{"compound": "AlN", "system": "Ge_{Al}-Hᵢ associate, charge 0, Cs symmetry, local vibrational mode: the highest of 3, mainly a stretch of Ge-H", "method": "PBEsol at r²SCAN's lattice", "ν_harm [cm-1]": 1665}
{"compound": "bare Rh(111)", "system": "band of the skeletal bend at CH bonded to two C and Rh (the 2nd highest in wavenumber of 3 such; 2 modes per cell) at the reacting site after the step RuCp2 → Ru(C5H5)* + C5H5*, 1.0 nm² cell", "method": "rev-vdW-DF2", "remark": "such values missed their lab check in r2SCAN+rVV10; the product may have lower forms", "ω_harm (intensity-weighted mean) [cm-1]": 586}
{"compound": "zinc-blende GaAs", "space_group": "F-43m", "system": "interstitial O, charge -2, Td symmetry, local vibrational mode: the only one, 3-fold degenerate", "method": "PBEsol at r²SCAN's lattice", "vibrational wavenumber in the harmonic approximation using a cell with 64 sites and a single k point [cm-1]": 387}
{"compound": "OH-terminated monoclinic HfO₂(001) (7.6 bridging OH nm⁻²)", "system": "band of the bend of OH bonded to two Hf (the 2nd highest in wavenumber of 4 such; 2 modes per cell) at the reacting site before the step O-H* + (O)2HfCl2* → (O)3HfCl* + HCl (earlier: HfCl4 binds at O-H and loses Cl as HCl, then the grafted group loses Cl as HCl to another O-H; one surface proton had also moved), 1.1 nm² cell", "method": "r²SCAN+rVV10", "remark": "such values missed their lab check in r2SCAN+rVV10", "ω_harm (intensity-weighted mean) [cm-1]": 789, "harmonic frequency with H replaced by D [cm-1]": 589}
{"compound": "bare Ru(0001)", "system": "band of the symmetric Ru-Si stretch of SiH bonded to three Ru (one mode per cell) at the reacting site before the step SiH2* → SiH* + H* (earlier: SiH4 dissociates at its bond to H, then the fragment gives H to the face), 1.0 nm² cell", "method": "rev-vdW-DF2", "remark": "such values missed their lab check in r2SCAN+rVV10; one H had left the Si atom beforehand, which the equation doesn't show", "ν̃_harm [cm-1]": 416}
{"compound": "rhombohedral AlLaO₃", "system": "Hᵢ defect, charge -1, Ci symmetry, local vibrational mode: the 3rd highest of 3", "method": "DFT-r2SCAN", "ν_harm [cm-1]": 1097, "vibrational wavenumber in the harmonic approximation using a cell with 80 sites and a single k point [cm-1]": 1117, "harmonic wavenumber with deuterium substituted for the hydrogen atom of the defect [cm-1]": 810}
{"compound": "clean Mo(110)", "system": "band of the wag of CH2 bonded to C and Ru (the higher in wavenumber of 2 such; one mode per cell) at the reacting site after the step Ru(dmbd)(CO)3 → Ru(dmbd)(CO)2* + CO* (dmbd = 2,3-dimethylbutadiene), 1.1 nm² cell", "method": "r²SCAN+rVV10", "remark": "such values missed their lab check in r2SCAN+rVV10; the product may have lower forms", "ν̃_harm [cm-1]": 933, "harmonic frequency with H replaced by D [cm-1]": 725}
{"compound": "InP", "system": "N_{P}-Si_{In} associate, charge +1, C3v symmetry, local vibrational mode: the 6th highest of 6, 2-fold degenerate, in a phonon gap", "method": "DFT-r2SCAN", "remark": "its lab check passed, but had no case like this", "ν_harm [cm-1]": 209, "harmonic LVM frequency ω with ³⁰Si instead of ²⁸Si as the defect Si atom [cm-1]": 207, "harmonic vibrational frequency with the defect's ¹⁴N replaced by ¹⁵N [cm-1]": 209}
{"compound": "amorphous InGaZnO4 with 6.9 OH per nm²", "system": "band of the Ga-O stretch of O bonded to Ga and Mo (mixed with the Mo-O stretch of O bonded to Ga and Mo; one mode per cell) at the reacting site before the step O-H* + O-MoO2Cl* → (O)2MoO2* + HCl (earlier: MoO2Cl2 binds at O-H and loses Cl as HCl), 1.2 nm² cell", "method": "r²SCAN+rVV10", "remark": "such values missed their lab check in r2SCAN+rVV10; one small patch, and a learned potential made the glass; less sure, as it couples to atoms that were held", "ν̃_harm [cm-1]": 484, "harmonic frequency with H replaced by D [cm-1]": 479}
{"compound": "α-cristobalite SiO₂(101) surface with 4.9 single silanol groups per nm²", "system": "band of the O-H stretch of hydrogen-bonded OH bonded to Hf and Si (one mode per cell) at the reacting site before the step O-HfCl3* + H → O-HfCl2* + HCl (earlier: HfCl4 binds at O-H and loses Cl as HCl), 1.6 nm² cell", "method": "r²SCAN+rVV10", "remark": "such values missed their lab check in r2SCAN+rVV10", "ν̃_harm [cm-1]": 3537, "harmonic frequency with H replaced by D [cm-1]": 2576}
{"compound": "clean germanium (100) surface with p(2×2) dimer buckling", "system": "band of the skeletal bend at N bonded to two C and Ge (mixed with the Ge-N stretch of N bonded to two C and Ge; skeletal bend at Ge bonded to three Ge and N; one mode per cell) at the reacting site after the step Hf(NMe2)4 → Hf(NMe2)3* + NMe2*, 1.3 nm² cell", "method": "rev-vdW-DF2", "remark": "the product may have lower forms", "ν̃_harm [cm-1]": 333}
{"compound": "wurtzite BeO", "space_group": "P63mc", "system": "vacancy of Be next to interstitial H, charge -1, Cs symmetry, local vibrational mode: the 2nd highest of 3, a bend or wag of H across its bond to O", "method": "DFT-r2SCAN", "remark": "may lie within the host's longitudinal optical band", "ν_harm [cm-1]": 1118}
{"compound": "Ir(111), with a quarter layer of O in fcc hollows (2×2)", "system": "band of the C-H stretch of CH bonded to two C and Ru (the higher in wavenumber of 2 such; 8 modes per cell) at the reacting site after the step RuCp2 → C10H9Ru* + H* (RuCp2 dissociates at a C-H bond of a ring), 1.0 nm² cell", "method": "rev-vdW-DF2", "remark": "such values missed their lab check in r2SCAN+rVV10; the product may have lower forms", "ω_harm (intensity-weighted mean) [cm-1]": 3142}
{"compound": "MgO", "system": "Li_{Mg}-N_{O} associate, charge +3, Cs symmetry, local vibrational mode: the 3rd highest of 3, shared by the defect's Li and N", "method": "RPBE at r²SCAN's lattice", "remark": "its lab check passed, but had no case like this", "ν_harm [cm-1]": 759}
{"compound": "hydroxylated α-Al₂O₃(11̄02) slab bearing 4.1 terminal and 4.1 bridged OH per square nanometer of surface", "system": "band of the O-H stretch of OH bonded to three Al (one mode per cell) at the reacting site after the step O-H* + HfCl4 → O-HfCl3* + HCl, 1.2 nm² cell", "method": "DFT-PBEsol", "remark": "such values missed their lab check in r2SCAN+rVV10; the product may have lower forms", "ν̃_harm [cm-1]": 3654}
{"compound": "Si₀.₂₅Ge₀.₇₅(001)-2×1 (clean)", "system": "band of the umbrella of CH3 bonded to Si (one mode per cell) at the reacting site after the step SiH3CH3(g) → SiH2CH3* + H* (at the two atoms of one dimer (bare Si and bare Si)), 2.5 nm² cell", "method": "rev-vdW-DF2", "remark": "the product may have lower forms", "ν̃_harm [cm-1]": 1231}
{"compound": "otherwise clean Si(111)-2×2 with adatoms", "system": "band of the Ge-H stretch of GeH bonded to three Si (one mode per cell) at the reacting site before the step H* + H* → H2(g) (at an adatom and the nearest rest atom (Si-H and Ge-H)), 1.5 nm² cell", "method": "rev-vdW-DF2", "ν̃_harm [cm-1]": 1978}
{"compound": "CuAu-I ordered GaInAs₂", "space_group": "P4̄m2, No. 115", "system": "C_{As}-Hᵢ associate, In and Ga in alternate (001) planes (the real alloy is mostly random), charge 0, Cs symmetry, local vibrational mode: the 3rd highest of 6, a bend or wag of H across its bond to C", "method": "RPBE at r²SCAN's lattice", "remark": "the structure may be metastable in r2SCAN", "vibrational wavenumber in the harmonic approximation using a cell with 64 sites and a single k point [cm-1]": 742}
{"compound": "GaSb", "system": "Si_{Sb}-Te_{Sb} associate, charge 0, Cs symmetry, local vibrational mode: the highest of 3", "method": "RPBE at r²SCAN's lattice", "vibrational wavenumber in the harmonic approximation using a cell with 64 sites and a single k point [cm-1]": 362}
{"compound": "zinc-blende AlAs", "space_group": "F-43m", "system": "Si on Al's site next to Si on Al's site, charge 0, Cs symmetry, local vibrational mode: the 6th highest of 6 found about its light atoms, in a phonon gap", "method": "DFT-r2SCAN", "remark": "its lab check passed, but had no case like this; the defect has a further local mode, which wasn't calculated", "ν_harm [cm-1]": 240, "ω_harm (both defect Si atoms as ³⁰Si instead of ²⁸Si) [cm-1]": 235}
{"compound": "(0001)-oriented β-Si₃N₄ with 6.0 NH₂ and 6.0 NH surface species per nm²", "system": "band of the symmetric N-H stretch of hydrogen-bonded NH2 bonded to Si (mixed with the N-H stretch of weakly hydrogen-bonded NH bonded to two Si; one mode per cell) at the reacting site after the step N-H* + N-Hf(NH2)3* → (N)2Hf(NH2)2* + NH3 (earlier: HfCl4 binds at N-H and loses Cl as HCl, then NH3 replaces the grafted group's Cl with NH2, releasing HCl (three times)), 1.5 nm² cell", "method": "DFT-PBEsol", "remark": "such values missed their lab check in r2SCAN+rVV10; the product may have lower forms", "ν̃_harm [cm-1]": 3263}
{"compound": "GaN", "system": "Al_{Ga}-Be_{Ga} associate, charge 0, Cs symmetry, local vibrational mode: the 7th highest of 8, shared by the defect's Be and Al, in a phonon gap", "method": "DFT-r2SCAN", "remark": "its lab check passed, but had no case like this", "ν_harm [cm-1]": 386}
{"compound": "2H-WS₂", "space_group": "P6₃/mmc, No. 194", "system": "N_{S}-Hᵢ associate, 2H polytype, at the measured lattice, charge 0, C3v symmetry, local vibrational mode: the 4th highest of 4, 2-fold degenerate", "method": "DFT-r2SCAN", "ν_harm [cm-1]": 549, "harmonic wavenumber with deuterium substituted for the hydrogen atom of the defect [cm-1]": 506, "harmonic vibrational frequency with the defect's ¹⁴N replaced by ¹⁵N [cm-1]": 533}
{"compound": "beta-Ga2O3", "space_group": "C2/m", "system": "interstitial O next to interstitial O, charge 0, at a 3-fold site of O, C1 but nearly Cs symmetry, local vibrational mode: the highest of 2, mainly a stretch of O-O", "method": "HSE06 at r²SCAN's lattice", "remark": "its lab check passed, but had no case like this", "vibrational wavenumber in the harmonic approximation using a cell with 80 sites and a single k point [cm-1]": 1077}